DFT results

clean Cu(111), full inhibitor layer of pinacolborane (bound by HBpin → BC6H12O2* + ½ H2), supercell area 1.48 nm², surface density 2.7 molecules per nm² by r²SCAN+rVV10 -> mean B–Cu bond distance between adsorbate and surface 2.24 Å, mean O–Cu bond distance between adsorbate and surface 2.20 Å, mean Bader (QTAIM) charge of a molecule's largest adsorbed fragment -0.20 e, μ_cell(inhibited) − μ_cell(uninhibited), positive for the positive end outward 1.63 e Å